DFT results

| formula | symmetry | case | functional | remark | transition level ε(+1/0) measured from the VBM [eV] | transition level ε(+1/0) measured down from the CBM [eV] |
|---|---|---|---|---|---|---|
| InSiTe3 | C2/m | I on Te's site, site 4i at 0.25 0 0.26 | DD-RSH-CAM | further charges may be stable | 1.19 | 0.03 |